Relaxed structures from a DFT study of these cases:
- an O vacancy with added 2 H near the interface of Al2O3 on 4H-SiC(0001)
- an O vacancy near the interface of Al2O3 on 4H-SiC(0001)

They can include metastable forms and reference structures, such as a clean host or a free molecule. Learned potentials proposed many of the starting structures, and made any amorphous part.

A periodic cell (Al50C75H6O80Si75, charge +2), relaxed in HSE06:
286
Lattice="11.0974 0 0 -0.4268 11.0892 0 0.2194 0.2714 24.2736" pbc="T T T"
C 8.17 0.78 0.126
C 10.317 3.06 0.221
C 7.306 3.727 0.215
C 4.274 4.418 0.179
C 6.477 6.637 0.228
C 0.434 8.186 0.217
C 8.678 8.894 0.243
C 5.58 9.609 0.181
C 0.051 0.071 0.288
C 5.167 1.496 0.317
C 3.42 7.492 0.261
C 2.58 10.459 0.28
C 2.207 2.317 0.373
C 1.282 5.21 0.362
C 9.454 5.956 0.427
Si 6.479 0.246 0.807
Si 8.6 2.502 0.794
Si 5.601 3.249 0.844
Si 4.732 6.17 0.765
Si 6.891 8.381 0.787
Si 0.453 1.82 0.883
Si 7.725 5.428 0.903
Si 1.7 6.988 0.866
Si 3.915 9.186 0.897
Si 0.868 9.88 0.89
Si 8.996 10.661 0.854
Si 3.485 1.052 0.986
Si 2.629 4.033 1.004
Si 9.908 7.677 0.99
Si 10.701 4.717 1.053
C 6.47 0.273 2.724
C 8.602 2.498 2.724
C 5.603 3.245 2.75
C 4.736 6.201 2.703
C 6.91 8.415 2.707
C 3.474 1.034 2.829
C 0.494 1.78 2.777
C 2.619 4.001 2.85
C 7.734 5.447 2.788
C 1.753 6.941 2.772
C 9.884 7.681 2.841
C 3.891 9.178 2.772
C 0.916 9.901 2.778
C 9.025 10.643 2.752
C 10.722 4.716 2.883
Si 5.189 7.923 3.347
Si 1.759 0.534 3.416
Si 9.874 1.278 3.386
Si 6.895 2.004 3.357
Si 3.916 2.764 3.431
Si 9 4.211 3.424
Si 6.02 4.972 3.38
Si 3.05 5.734 3.412
Si 8.163 7.18 3.398
Si 2.189 8.664 3.404
Si 10.303 9.416 3.41
Si 7.32 10.137 3.368
Si 4.346 10.885 3.405
Si 0.914 3.485 3.458
Si 0.064 6.452 3.455
C 1.771 0.527 5.309
C 9.886 1.273 5.29
C 6.895 2.003 5.269
C 3.913 2.749 5.317
C 0.924 3.481 5.337
C 9.021 4.22 5.311
C 6.032 4.969 5.283
C 3.055 5.713 5.31
C 0.07 6.444 5.333
C 8.171 7.184 5.291
C 5.189 7.92 5.261
C 2.198 8.657 5.299
C 10.311 9.409 5.298
C 7.322 10.135 5.271
C 4.336 10.878 5.296
Si 6.471 0.277 5.894
Si 3.482 1.02 5.918
Si 0.495 1.755 5.933
Si 8.598 2.496 5.905
Si 5.627 3.241 5.905
Si 2.634 3.982 5.931
Si 10.734 4.715 5.936
Si 7.744 5.461 5.905
Si 4.764 6.202 5.911
Si 1.776 6.936 5.937
Si 9.88 7.682 5.915
Si 6.891 8.413 5.899
Si 3.91 9.148 5.904
Si 0.921 9.887 5.92
Si 9.028 10.634 5.899
C 6.467 0.269 7.788
C 3.487 1.015 7.815
C 0.508 1.75 7.829
C 8.603 2.496 7.795
C 5.637 3.241 7.803
C 2.641 3.971 7.827
C 10.743 4.711 7.828
C 7.763 5.464 7.79
C 4.772 6.196 7.808
C 1.778 6.922 7.83
C 9.887 7.681 7.799
C 6.893 8.407 7.792
C 3.908 9.143 7.805
C 0.929 9.875 7.811
C 9.033 10.63 7.788
Si 8.172 0.766 8.389
Si 5.201 1.512 8.407
Si 10.31 2.979 8.427
Si 7.347 3.754 8.417
Si 4.352 4.469 8.421
Si 9.466 5.964 8.43
Si 6.486 6.679 8.433
Si 3.485 7.418 8.438
Si 0.493 8.151 8.444
Si 8.598 8.903 8.415
Si 5.616 9.628 8.423
Si 2.63 10.377 8.434
Si 10.748 11.104 8.421
Si 2.22 2.248 8.454
Si 1.359 5.195 8.452
C 8.162 0.763 10.277
C 5.209 1.523 10.31
C 10.3 2.966 10.322
C 7.368 3.777 10.329
C 4.366 4.457 10.327
C 9.491 5.98 10.312
C 6.5 6.667 10.327
C 3.478 7.403 10.346
C 8.589 8.91 10.299
C 5.604 9.614 10.338
C 2.63 10.377 10.341
C 10.752 11.088 10.316
C 2.239 2.244 10.4
C 1.372 5.17 10.369
C 0.5 8.135 10.356
Si 6.464 0.255 10.861
Si 0.495 1.732 10.894
Si 8.577 2.48 10.862
Si 5.68 3.254 10.856
Si 10.73 4.708 10.93
Si 4.797 6.192 10.923
Si 3.896 9.122 10.926
Si 0.924 9.852 10.95
Si 9.015 10.629 10.858
Si 3.525 0.997 10.954
Si 2.676 3.978 10.955
Si 7.828 5.51 11.005
Si 1.771 6.891 10.952
Si 9.868 7.705 10.96
Si 6.895 8.385 10.966
H 6.368 0.256 12.39
H 0.484 1.673 12.377
H 4.771 6.16 12.419
O 8.395 2.392 12.522
O 10.662 4.691 12.521
O 9.013 10.729 12.5
O 3.689 0.954 12.634
O 5.755 3.272 12.552
O 1.811 6.848 12.636
O 9.714 7.908 12.625
O 6.891 8.243 12.567
O 3.775 9.172 12.587
O 0.887 9.678 12.611
O 2.895 4.067 12.675
O 8.07 5.643 12.659
Al 3.942 10.652 13.524
Al 4.338 3.424 13.608
Al 9.37 4.278 13.629
Al 8.073 7.41 13.558
Al 9.473 1.103 13.662
Al 1.882 8.443 13.69
Al 9.97 9.474 13.663
H 2.287 1.554 13.82
Al 6.989 2.526 13.8
Al 2.49 5.52 13.936
O 10.235 2.679 14.086
O 10.297 11.135 14.417
O 7.841 1.043 14.506
O 5.161 2.219 14.642
O 7.791 3.863 14.611
O 8.57 8.921 14.608
O 2.607 10.069 14.609
O 1.834 1.54 14.685
O 4.015 4.7 14.791
O 2.752 7.155 14.755
O 0.367 8.897 14.829
Al 0.849 10.784 14.901
Al 0.578 2.841 15.014
O 1.277 4.536 14.969
O 5.044 10.579 15.032
O 9.805 5.305 15.054
O 7.596 6.816 15.232
Al 6.628 11.213 15.743
Al 7.978 5.186 15.784
Al 0.152 5.506 16.026
Al 3.776 9.663 16.097
Al 4.748 1.49 16.209
Al 8.076 8.396 16.23
Al 4.473 4.513 16.501
Al 2.794 7.228 16.519
O 10.959 2.428 16.597
O 0.936 6.938 16.634
Al 0.299 8.634 16.71
O 0.513 10.756 16.666
O 6.399 1.439 16.85
O 6.262 4.417 16.798
O 4.492 8.07 16.813
O 2.262 8.95 16.867
O 7.276 10.037 16.86
O 3.43 11.219 16.941
O 4.018 2.857 17.109
O 9.627 8.461 17.171
O 8.947 5.132 17.33
O 3.242 5.615 17.31
Al 0.195 1.048 17.665
Al 6.856 2.97 17.744
O 0.385 4.715 17.66
O 7.237 7.461 17.697
Al 10.055 3.611 17.769
Al 1.892 10.522 17.848
O 8.547 2.686 18.124
Al 5.585 7.814 18.226
O 1.859 1.161 18.371
Al 8.633 6.554 18.375
Al 1.896 5.193 18.475
O 9.603 11.222 18.535
Al 3.299 2.16 18.586
O 0.534 9.084 18.615
Al 7.087 10.335 18.673
O 5.5 9.52 18.873
Al 9.855 9.138 19.03
O 10.711 2.531 19.147
O 2.401 3.586 19.235
O 2.661 10.041 19.328
Al 9.122 1.458 19.413
O 6.136 3.49 19.371
O 7.356 0.843 19.509
O 4.604 1.208 19.456
O 5.323 6.493 19.524
O 9.803 7.289 19.451
O 8.127 9.307 19.61
O 8.109 5.553 19.749
O 1.677 6.469 19.705
Al 4.274 10.482 19.701
Al 1.75 8.457 19.845
Al 6.454 5.158 19.959
Al 1.031 2.837 20.127
Al 5.883 2.083 20.48
O 3.366 8.181 20.595
Al 9.41 6.31 20.938
O 10.164 9.75 20.909
O 1.512 1.368 21.052
Al 4.387 6.93 21.095
O 9.608 1.206 21.198
O 0.641 4.185 21.171
Al 1.482 5.818 21.447
Al 8.497 9.198 21.416
Al 11.135 0.279 21.505
O 1.334 9.108 21.526
O 4.49 10.352 21.453
O 4.398 2.559 21.604
O 3.4 5.485 21.608
O 11.008 6.848 21.749
O 8.26 7.415 21.719
O 7.188 2.35 21.786
O 6.434 5.161 21.784
O 5.714 7.898 21.861
O 9.23 4.703 22.005
O 7.259 10.384 21.963
Al 3 9.341 22.064
Al 2.971 1.439 22.151
Al 8.25 0.962 22.392
Al 7.643 3.969 22.525
Al 5.746 9.617 22.492
Al 3.923 4.074 22.626
Al 6.866 6.798 22.577
Al -0.005 8.506 22.568
Al 10.818 4.21 22.738
O 0.373 0.341 23.149
O 3.503 8.027 23.117
O 9.371 9.145 23.114
O 2.739 10.957 23.054
O 2.6 2.816 23.192
O 1.217 5.245 23.221
H 5.361 1.763 23.497
H 9.724 6.275 23.613

A periodic cell (Al50C75H6O80Si75), relaxed in HSE06:
286
Lattice="11.0974 0 0 -0.4268 11.0892 0 0.2194 0.2714 24.2736" pbc="T T T"
C 8.168 0.777 0.128
C 10.321 3.055 0.206
C 7.311 3.73 0.21
C 4.277 4.419 0.177
C 6.477 6.639 0.231
C 0.429 8.184 0.213
C 5.578 9.608 0.187
C 0.047 0.065 0.296
C 5.169 1.498 0.317
C 1.284 5.207 0.347
C 3.423 7.495 0.269
C 8.672 8.891 0.255
C 2.58 10.457 0.27
C 2.211 2.314 0.368
C 9.452 5.958 0.419
Si 6.477 0.246 0.806
Si 8.602 2.501 0.785
Si 5.603 3.252 0.839
Si 4.732 6.172 0.766
Si 6.886 8.382 0.794
Si 0.455 1.818 0.876
Si 7.725 5.431 0.9
Si 1.697 6.989 0.855
Si 3.912 9.189 0.9
Si 0.868 9.876 0.884
Si 8.991 10.661 0.858
Si 3.485 1.051 0.981
Si 2.63 4.034 0.995
Si 10.699 4.716 1.032
Si 9.905 7.676 0.988
C 6.464 0.28 2.723
C 8.597 2.506 2.716
C 5.6 3.254 2.744
C 4.731 6.209 2.702
C 6.901 8.422 2.712
C 3.469 1.04 2.824
C 0.488 1.786 2.769
C 2.614 4.008 2.84
C 7.728 5.457 2.784
C 1.747 6.947 2.764
C 9.876 7.687 2.839
C 3.885 9.187 2.773
C 0.912 9.906 2.772
C 9.017 10.649 2.753
C 10.716 4.723 2.866
Si 1.752 0.541 3.409
Si 9.867 1.287 3.381
Si 6.889 2.012 3.354
Si 3.91 2.773 3.424
Si 0.907 3.495 3.447
Si 8.995 4.221 3.416
Si 6.015 4.981 3.378
Si 3.043 5.743 3.406
Si 0.057 6.459 3.447
Si 8.155 7.189 3.401
Si 5.181 7.932 3.352
Si 2.184 8.672 3.402
Si 10.297 9.422 3.406
Si 7.311 10.145 3.371
Si 4.34 10.893 3.406
C 1.758 0.542 5.296
C 9.871 1.29 5.277
C 6.882 2.017 5.262
C 3.902 2.765 5.305
C 0.911 3.498 5.322
C 9.008 4.239 5.298
C 6.02 4.986 5.275
C 3.044 5.73 5.298
C 0.057 6.46 5.322
C 8.155 7.202 5.293
C 5.176 7.937 5.263
C 2.19 8.673 5.295
C 10.302 9.423 5.288
C 7.309 10.149 5.269
C 4.326 10.893 5.292
Si 6.459 0.291 5.899
Si 3.469 1.036 5.91
Si 0.48 1.772 5.92
Si 8.584 2.518 5.899
Si 5.615 3.26 5.902
Si 2.622 4 5.922
Si 10.72 4.732 5.929
Si 7.729 5.477 5.909
Si 4.752 6.218 5.911
Si 1.763 6.952 5.931
Si 9.867 7.699 5.914
Si 6.875 8.433 5.912
Si 3.9 9.167 5.913
Si 0.91 9.904 5.916
Si 9.017 10.649 5.892
C 6.455 0.291 7.787
C 3.47 1.039 7.793
C 0.486 1.773 7.803
C 8.584 2.528 7.777
C 5.62 3.267 7.789
C 2.623 3.997 7.806
C 10.723 4.734 7.81
C 7.74 5.487 7.791
C 4.755 6.219 7.799
C 1.76 6.944 7.812
C 9.868 7.705 7.792
C 6.869 8.437 7.805
C 3.892 9.169 7.813
C 0.913 9.898 7.799
C 9.02 10.649 7.767
Si 8.172 0.797 8.374
Si 5.184 1.54 8.397
Si 2.198 2.273 8.428
Si 10.29 3.002 8.417
Si 7.323 3.777 8.432
Si 4.334 4.492 8.423
Si 1.336 5.217 8.441
Si 9.445 5.986 8.429
Si 6.464 6.707 8.444
Si 3.465 7.437 8.435
Si 0.477 8.173 8.438
Si 8.58 8.932 8.422
Si 2.609 10.409 8.434
Si 10.729 11.129 8.41
Si 5.593 9.661 8.464
C 8.179 0.807 10.228
C 5.187 1.558 10.273
C 2.208 2.277 10.338
C 10.281 2.993 10.299
C 7.335 3.803 10.346
C 4.337 4.484 10.318
C 1.336 5.192 10.341
C 9.463 6.006 10.301
C 6.47 6.706 10.331
C 3.448 7.419 10.323
C 0.483 8.16 10.335
C 8.569 8.946 10.3
C 2.596 10.425 10.338
C 10.731 11.12 10.29
C 5.564 9.666 10.411
Si 6.49 0.345 10.863
Si 3.5 1.062 10.919
Si 0.479 1.762 10.882
Si 8.567 2.512 10.878
Si 5.639 3.273 10.893
Si 2.636 3.997 10.936
Si 10.698 4.728 10.922
Si 4.766 6.215 10.926
Si 9.852 7.729 10.95
Si 3.815 9.133 10.944
Si 0.885 9.883 10.943
Si 9.004 10.67 10.866
Si 7.797 5.545 11.021
Si 1.742 6.9 10.952
Si 6.874 8.424 10.996
H 6.663 0.617 12.295
H 0.499 1.714 12.358
H 4.73 6.196 12.416
O 8.426 2.456 12.54
O 10.604 4.678 12.504
O 9.042 10.772 12.501
O 3.647 1.131 12.601
O 5.641 3.202 12.565
O 2.8 4.008 12.618
O 1.77 6.814 12.616
O 9.735 7.915 12.602
O 6.917 8.27 12.588
O 3.411 9.107 12.568
O 0.796 9.698 12.59
O 8.028 5.698 12.653
H 5.352 10.524 13.269
Al 3.835 10.68 13.425
Al 4.087 2.974 13.561
Al 8.121 7.441 13.559
Al 1.927 8.415 13.647
Al 9.512 1.091 13.713
Al 9.376 4.18 13.651
Al 10.124 9.484 13.656
Al 6.919 2.486 13.817
Al 2.514 5.408 13.935
O 10.287 2.654 14.124
O 10.388 11.146 14.42
O 7.886 1.043 14.556
O 5.214 2.063 14.643
O 7.77 3.844 14.6
O 8.694 8.922 14.609
O 3.937 4.439 14.713
O 2.8 7.078 14.724
O 2.679 10.158 14.698
O 0.453 8.854 14.789
O 1.937 1.625 14.895
Al 0.98 11.016 14.947
O 1.247 4.53 14.968
O 9.778 5.294 15.036
Al 0.657 2.785 15.064
O 7.617 6.857 15.236
O 5.08 10.693 15.635
Al 7.968 5.198 15.743
Al 7.154 0.19 15.886
Al 0.139 5.493 15.997
Al 4.834 1.305 16.224
Al 8.142 8.423 16.224
Al 3.752 9.718 16.261
Al 4.45 4.395 16.406
Al 2.806 7.19 16.487
O 10.883 2.414 16.639
O 0.94 6.923 16.606
Al 0.331 8.634 16.619
O 0.476 10.692 16.689
O 6.242 4.46 16.771
O 4.461 8.047 16.876
O 2.247 8.923 16.911
O 7.446 10.07 16.928
O 6.476 1.51 16.951
O 4.092 2.764 17.071
O 3.705 0.198 17.174
O 3.245 5.545 17.24
O 9.682 8.442 17.183
O 8.923 5.126 17.313
Al 0.129 0.992 17.618
O 0.371 4.711 17.648
Al 6.849 3.053 17.739
O 7.267 7.481 17.705
Al 10.04 3.61 17.792
Al 1.78 10.459 17.967
O 8.518 2.732 18.194
Al 5.609 7.81 18.218
Al 3.29 1.984 18.437
Al 1.927 5.119 18.421
Al 8.639 6.535 18.358
O 1.711 1.123 18.486
O 9.553 11.243 18.57
O 0.549 9.087 18.678
Al 7.151 10.343 18.712
O 5.541 9.527 18.872
Al 9.872 9.076 19.027
O 2.434 3.497 19.138
O 10.652 2.593 19.227
Al 9.118 1.508 19.45
O 6.14 3.5 19.389
O 9.821 7.253 19.444
O 2.665 10.008 19.404
O 4.599 1.185 19.494
O 5.357 6.487 19.528
O 7.363 0.832 19.595
O 8.159 9.279 19.647
O 1.712 6.408 19.676
Al 4.292 10.478 19.688
O 8.124 5.543 19.751
Al 1.771 8.397 19.859
Al 1.083 2.757 20.049
Al 6.47 5.15 19.96
Al 5.907 2.062 20.454
O 3.38 8.125 20.609
Al 9.43 6.28 20.927
O 10.191 9.71 20.961
O 1.523 1.337 21.086
Al 4.424 6.894 21.078
O 9.616 1.183 21.232
O 0.73 4.116 21.16
Al 1.513 5.769 21.409
Al 8.511 9.178 21.436
O 4.508 10.315 21.449
Al 11.145 0.266 21.513
O 1.359 9.052 21.541
O 4.432 2.545 21.628
O 3.434 5.461 21.607
O 11.031 6.814 21.731
O 8.29 7.385 21.733
O 7.203 2.345 21.798
O 6.461 5.154 21.792
O 5.735 7.875 21.864
O 9.269 4.667 21.991
Al 3.02 9.322 22.042
O 7.268 10.355 21.99
Al 3.001 1.431 22.131
Al 8.247 0.944 22.389
Al 7.67 3.955 22.516
Al -0.008 8.493 22.544
Al 5.748 9.591 22.497
Al 3.942 4.051 22.621
Al 6.888 6.782 22.581
Al 10.867 4.158 22.697
O 2.754 10.948 23.048
O 3.536 8.043 23.131
O 9.361 9.121 23.135
O 0.367 0.302 23.162
O 2.616 2.799 23.192
O 1.235 5.226 23.208
H 5.364 1.764 23.497
H 9.723 6.27 23.605

A periodic cell (Al50C75H6O80Si75, charge +1, net moment 1 μB), relaxed in HSE06:
286
Lattice="11.0974 0 0 -0.4268 11.0892 0 0.2194 0.2714 24.2736" pbc="T T T"
C 8.162 0.784 0.129
C 10.31 3.052 0.191
C 7.306 3.738 0.207
C 4.277 4.42 0.175
C 6.491 6.655 0.23
C 0.439 8.166 0.195
C 8.717 8.896 0.239
C 5.582 9.616 0.19
C 0.059 0.006 0.253
C 5.163 1.501 0.315
C 1.285 5.198 0.339
C 3.43 7.496 0.266
C 2.583 10.456 0.265
C 2.203 2.299 0.354
C 9.453 5.958 0.415
Si 6.464 0.253 0.817
Si 8.589 2.516 0.791
Si 5.601 3.255 0.841
Si 4.736 6.175 0.768
Si 6.867 8.398 0.817
Si 0.438 1.842 0.871
Si 7.727 5.436 0.904
Si 1.708 6.975 0.851
Si 3.914 9.186 0.903
Si 0.89 9.838 0.894
Si 8.945 10.697 0.899
Si 3.482 1.047 0.983
Si 2.629 4.029 0.991
Si 10.701 4.717 1.029
Si 9.93 7.664 0.996
C 6.46 0.283 2.726
C 8.593 2.509 2.715
C 5.598 3.254 2.742
C 4.732 6.209 2.699
C 6.903 8.427 2.717
C 3.467 1.039 2.821
C 0.48 1.771 2.751
C 2.611 4.003 2.833
C 7.728 5.458 2.782
C 1.748 6.943 2.758
C 9.878 7.684 2.839
C 3.885 9.188 2.772
C 0.911 9.899 2.77
C 9.012 10.65 2.758
C 10.714 4.718 2.86
Si 1.753 0.535 3.409
Si 9.859 1.295 3.391
Si 6.884 2.016 3.361
Si 3.909 2.772 3.426
Si 0.906 3.493 3.444
Si 8.993 4.224 3.42
Si 6.014 4.981 3.382
Si 3.044 5.738 3.406
Si 8.156 7.187 3.408
Si 5.177 7.93 3.359
Si 2.186 8.665 3.407
Si 10.299 9.416 3.412
Si 7.298 10.148 3.386
Si 4.335 10.893 3.413
Si 0.061 6.454 3.451
C 1.756 0.541 5.29
C 9.869 1.29 5.277
C 6.881 2.018 5.263
C 3.902 2.764 5.303
C 0.91 3.493 5.315
C 9.007 4.239 5.297
C 6.02 4.985 5.274
C 3.044 5.728 5.295
C 0.057 6.457 5.321
C 8.155 7.202 5.293
C 5.175 7.936 5.263
C 2.189 8.671 5.294
C 10.3 9.422 5.287
C 7.307 10.149 5.273
C 4.324 10.892 5.292
Si 6.456 0.292 5.906
Si 3.467 1.036 5.913
Si 0.479 1.771 5.924
Si 8.581 2.519 5.904
Si 5.613 3.26 5.906
Si 2.621 3.998 5.923
Si 10.719 4.729 5.931
Si 7.728 5.477 5.913
Si 4.751 6.216 5.914
Si 1.763 6.949 5.934
Si 9.866 7.697 5.918
Si 6.874 8.431 5.918
Si 3.898 9.166 5.918
Si 0.909 9.902 5.919
Si 9.017 10.648 5.898
C 6.453 0.29 7.788
C 3.468 1.038 7.791
C 0.485 1.772 7.801
C 8.583 2.527 7.777
C 5.618 3.267 7.789
C 2.622 3.996 7.803
C 10.722 4.732 7.808
C 7.74 5.486 7.791
C 4.754 6.218 7.799
C 1.76 6.942 7.811
C 9.867 7.704 7.791
C 6.868 8.437 7.806
C 3.891 9.168 7.812
C 0.912 9.897 7.797
C 9.02 10.649 7.767
Si 8.17 0.797 8.377
Si 5.182 1.54 8.399
Si 2.197 2.273 8.43
Si 10.29 3.001 8.419
Si 7.322 3.776 8.435
Si 4.332 4.491 8.424
Si 1.335 5.216 8.442
Si 9.444 5.985 8.431
Si 6.464 6.705 8.447
Si 3.465 7.436 8.437
Si 0.477 8.172 8.44
Si 8.579 8.931 8.424
Si 2.608 10.409 8.435
Si 10.729 11.129 8.412
Si 5.591 9.66 8.466
C 8.178 0.806 10.23
C 5.186 1.558 10.271
C 2.207 2.277 10.337
C 10.281 2.993 10.299
C 7.335 3.803 10.346
C 4.336 4.484 10.317
C 1.335 5.191 10.34
C 9.463 6.005 10.301
C 6.469 6.705 10.331
C 3.448 7.419 10.323
C 0.483 8.16 10.333
C 8.568 8.946 10.3
C 2.595 10.424 10.335
C 10.731 11.12 10.289
C 5.563 9.665 10.41
Si 6.488 0.344 10.863
Si 3.499 1.062 10.918
Si 0.479 1.762 10.883
Si 8.567 2.512 10.879
Si 5.639 3.273 10.892
Si 2.636 3.997 10.936
Si 10.698 4.728 10.923
Si 4.766 6.215 10.927
Si 9.852 7.729 10.95
Si 3.814 9.133 10.942
Si 0.885 9.884 10.941
Si 9.004 10.67 10.867
Si 7.797 5.546 11.023
Si 1.742 6.899 10.95
Si 6.873 8.424 10.997
H 6.652 0.605 12.299
H 0.498 1.713 12.359
H 4.728 6.196 12.417
O 8.426 2.454 12.541
O 10.606 4.679 12.505
O 9.046 10.774 12.502
O 3.648 1.13 12.598
O 5.642 3.202 12.564
O 2.8 4.008 12.617
O 1.771 6.814 12.614
O 9.737 7.917 12.601
O 6.916 8.272 12.588
O 3.41 9.111 12.567
O 0.797 9.701 12.588
O 8.03 5.701 12.655
H 5.354 10.521 13.308
Al 3.833 10.683 13.423
Al 4.089 2.978 13.561
Al 8.123 7.445 13.557
Al 1.927 8.413 13.641
Al 9.513 1.095 13.713
Al 9.378 4.184 13.653
Al 10.126 9.492 13.651
Al 6.921 2.489 13.815
Al 2.517 5.411 13.931
O 10.287 2.658 14.129
O 10.391 11.151 14.422
O 7.887 1.047 14.556
O 5.217 2.067 14.643
O 7.77 3.847 14.599
O 8.697 8.928 14.606
O 3.94 4.445 14.709
O 2.8 7.084 14.722
O 2.683 10.169 14.706
O 0.458 8.86 14.785
O 1.942 1.633 14.9
Al 0.984 11.025 14.944
O 1.25 4.535 14.967
O 9.778 5.298 15.041
Al 0.66 2.791 15.063
O 7.62 6.864 15.238
Al 7.968 5.202 15.738
O 5.078 10.703 15.665
Al 7.155 0.198 15.887
Al 0.144 5.498 15.993
Al 4.838 1.314 16.223
Al 8.144 8.429 16.216
Al 3.744 9.729 16.264
Al 4.452 4.402 16.4
Al 2.808 7.194 16.485
O 10.889 2.416 16.646
O 0.942 6.928 16.606
Al 0.336 8.637 16.602
O 0.481 10.7 16.693
O 6.243 4.472 16.77
O 4.457 8.057 16.879
O 2.244 8.93 16.92
O 7.451 10.079 16.929
O 6.479 1.517 16.957
O 4.098 2.772 17.07
O 3.69 0.224 17.19
O 3.247 5.549 17.238
O 9.689 8.457 17.174
O 8.914 5.119 17.317
Al 0.128 0.989 17.613
O 0.37 4.715 17.648
Al 6.855 3.065 17.727
O 7.271 7.489 17.707
Al 10.042 3.612 17.791
Al 1.773 10.459 17.977
O 8.52 2.729 18.19
Al 5.61 7.815 18.21
Al 3.293 1.969 18.417
Al 1.932 5.112 18.413
Al 8.629 6.525 18.354
O 1.695 1.127 18.523
O 9.565 11.245 18.587
O 0.547 9.095 18.692
Al 7.146 10.353 18.703
O 5.544 9.529 18.881
Al 9.868 9.062 18.993
O 2.44 3.489 19.135
O 10.642 2.605 19.243
Al 9.12 1.516 19.446
O 6.148 3.501 19.386
O 9.814 7.252 19.433
O 2.667 10.009 19.41
O 4.597 1.185 19.507
O 5.36 6.489 19.523
O 7.365 0.836 19.608
O 8.165 9.291 19.636
O 1.721 6.406 19.672
Al 4.294 10.479 19.69
O 8.12 5.55 19.76
Al 1.779 8.391 19.849
Al 1.09 2.737 20.035
Al 6.467 5.149 19.954
Al 5.923 2.059 20.439
O 3.385 8.126 20.611
Al 9.431 6.281 20.915
O 10.188 9.678 20.997
O 1.506 1.327 21.133
Al 4.433 6.893 21.066
O 9.624 1.169 21.239
O 0.744 4.103 21.155
Al 1.525 5.757 21.394
Al 8.493 9.181 21.409
Al 11.144 0.245 21.475
O 1.365 9.056 21.533
O 4.5 10.326 21.461
O 4.447 2.552 21.63
O 3.441 5.464 21.607
O 11.035 6.804 21.72
O 8.311 7.399 21.746
O 7.211 2.348 21.801
O 6.463 5.162 21.793
O 5.744 7.879 21.857
O 9.269 4.673 21.99
Al 3.022 9.32 22.034
O 7.266 10.353 21.996
Al 3.038 1.434 22.116
Al 8.243 0.944 22.38
Al 7.67 3.961 22.51
Al 0 8.479 22.512
Al 5.742 9.588 22.497
Al 3.953 4.057 22.616
Al 6.895 6.787 22.575
Al 10.869 4.164 22.678
O 3.553 8.058 23.133
O 2.721 10.95 23.051
O 2.624 2.79 23.189
O 1.236 5.221 23.202
O 9.339 9.127 23.164
O -0.165 11.256 23.176
H 5.366 1.767 23.495
H 9.724 6.273 23.601
